First-principles data

r²SCAN+rVV10 gives the reaction Si-C + H2S → Si-SH + H-C of one molecule with one Si-C bond in amorphous silicon oxycarbide with 9% C and no H (modelled as Si42C10O64) (at one 1.93 Å bond picked as typical, with the attacked Si bonded to 2 O and 2 C, and the leaving C to 4 Si at angles of 108°, 111° and 127° to the bond) (remark: not checked against measurements; the glass is a bond-switching model) an energy of the molecular precursor state relative to the gas-phase molecule plus the empty glass of -0.44 eV.
PBE0-D3(BJ) on r²SCAN+rVV10 geometries predicts that the reaction Ta-O + CH3OH → Ta-OCH3 + H-O of one molecule with one Ta-O bond in amorphous Ta2O5 (at one 2.03 Å bond picked as typical, with the attacked Ta bonded to 6 O, and the leaving O to 3 Ta at angles of 130° and 135° to the bond) (remark: not checked against measurements; a learned potential made the glass; other bonds change too; the search is unsure in glasses with a metal) has an energy of the molecular precursor state relative to the gas-phase molecule plus the empty glass of 0.37 eV.
r²SCAN on r²SCAN+rVV10 geometries gives the reaction Si-N + CH3OH → Si-OCH3 + H-N of one molecule with one Si-N bond in amorphous SiBCN with 8% H (modelled as Si28B24N54C8H10) (at one 1.84 Å bond picked for a low transition state and for a low product, with the attacked Si bonded to 4 N, and the leaving N to 3 Si at angles of 108° and 129° to the bond) (remark: not checked against measurements; the glass is a bond-switching model; this glass's gap and easiest reactions may be those of defects) an energy of the molecular precursor state relative to the gas-phase molecule plus the empty glass of -0.65 eV.
r²SCAN+rVV10 predicts that the reaction Sn-O + H2 → Sn-H + H-O of one molecule with one Sn-O bond in a-ZnSnO3 (one representative site: d(Sn–O) = 2 Å, attacked Sn neighbors 5 O, leaving O neighbors 2 Sn + 1 Zn, ∠Sn–O–X = 126°, 132° from this bond) (remark: not checked against measurements; a learned potential made the glass; the search is unsure in glasses with a metal) has an energy of the molecular precursor state relative to the gas-phase molecule plus the empty glass of 0.36 eV.
r²SCAN+rVV10 predicts that the reaction Si-H + HCl → Si-Cl + H2 of one molecule with one Si-H bond in hydrogenated silicon-rich silicon nitride (SRN, a-SiN:H, H atomic fraction 13%) represented by Si52N56H16 (single site chosen for low TS energy, bond length: 1.48 Å, attacked Si coordination: 1 H + 3 N, leaving H coordination: 1 Si) (remark: not checked against measurements; the glass is a bond-switching model) has an energy of the molecular precursor state relative to the gas-phase molecule plus the empty glass of -0.38 eV.